DFT results

BaAlBO4 (R3), wavelength: 430, thickness: 400, diameter: 20, bias: 0.8, gap: HSE06, bands: semilocal by a photodiode's simulation (drift-diffusion, with HSE06's gap and AMSET on r2SCAN's bands) -> quantum efficiency η at λ = 430 nm 0.00 %, bandwidth-efficiency product 0.00 GHz
Ba8SrB6N12 (Pm-3m) by a photodiode's simulation (drift-diffusion, with HSE06's gap and AMSET on r2SCAN's bands) -> quantum efficiency η at λ = 430 nm 0.00 %